Calculated properties

| Compound | System | Theory | Remark | Unrelaxed trap level (+1 → +2, initial-state geometry) above the valence band top of amorphous InGaZnO4 [eV] | E_relax after vertical transition (+1 → +2) [eV] | ΔQ between the relaxed geometries of charge states +2 and +1 [amu^½ Å] |
|---|---|---|---|---|---|---|
| vacant O site near the boundary between non-crystalline SiO2 and non-crystalline InGaZnO4 (model 2) | 1.7 Å into the amorphous SiO2 from interface 1, at a site bonded to 2 Si | HSE06 | one site in one model; a metastable level; a nearby site is lower; a lower state of another sort isn't counted; includes a wider rearrangement of the stack; not converged with the cell's size; this method missed its lab check; includes rebonding | 0.52 | 2.09 | 4.8 |